SiMe4 adsorbed on bare bixbyite Y2O3(111), coverage 0.52 per nm², intact
functional: r²SCAN+rVV10
shortest C-Y bond length between adsorbate and surface: 3.02 Å
largest Δr(Si–C) upon adsorption: 0.013 Å